At the hybrid DFT (HSE06) level, Cu on Si's site in diamond cubic Si [Fd-3m] (charge -2, spin 1/2, about Cs symmetry, nucleus: Si with 4 Si at 2.36 Å, 7.54 Å from the atom with the most spin, mean of 2 alike) (remark: the isotropic part lacks core polarization) shows a principal ²⁹Si hyperfine value (smallest in size) of -14.7 MHz, a principal ²⁹Si hyperfine value (middle in size) of -15.2 MHz and a principal ²⁹Si hyperfine value (largest in size) of -22.2 MHz.